Hg3W4Mo2Se12 (space group C2/m), temperature: 600, bands: hse06, carriers: electrons, doping: 19 by AMSET without the carriers' screening of phonons (r²SCAN's bands fitted to HSE06's, with spin-orbit coupling) → Seebeck coefficient with 10¹⁹ electrons per cm³ at 600 K by AMSET -498 μV/K